{"compound": "Gd2RhAu", "space_group": "Amm2", "method": "r2SCAN", "magnetic moment [μB per atom]": 3.69}